Simulation summary

Formula	Case	Functional	Remark	Result
bare zinc-blende ZnS(110)	Cl atom (bonded to Mo; one of 2 alike) of intact adsorbed MoO2Cl2, coverage 0.82 per nm²	r2SCAN on r2SCAN+rVV10 geometries	-	Bader charge on Cl in the ground state -0.51 e; CLS_max − CLS_min for Cl 2p3/2 over like atoms (initial state) 0.19 eV
fluorinated monoclinic HfO₂(001) with 7.6 × 10¹⁴ bridging F atoms/cm²	Cl atom (in Cl3Si; bonded to Si; one of 2 alike) of reacted SiCl4 (split into Cl3Si (on Hf and O) and Cl (on Hf)), surface coverage 0.95 nm⁻²	r2SCAN on r2SCAN+rVV10 geometries	one of several forms of this termination; the surface is metastable, as it has a lower form; other products may be lower	Bader charge on Cl in the ground state -0.71 e; Bader atomic charge q(Cl) in the core-hole final state, hole charge counted 0.04 e; core-hole-induced increase in the adsorbate's Bader electron count (overestimates CT) 0.15